compound & symmetry & case & functional & remark & r2SCAN+U BTE lattice thermal conductivity κ$_{lat}$ at 600 K, averaged over x, y and z [W/m·K] & κ$_{lat}$ along the lowest-conductivity axis (T = 600 K, BTE, r²SCAN+U) [W/m·K] & lattice thermal conductivity anisotropy κ$_{max}$/κ$_{min}$ at 600 K (r2SCAN+U, BTE) \\
\hline
nickel germanate (Ni$_2$GeO$_4$) & No. 227 & temperature: 600 & Boltzmann equation in r²SCAN+U & without scattering by spins & 16.27 & 16.27 & 1.00 \\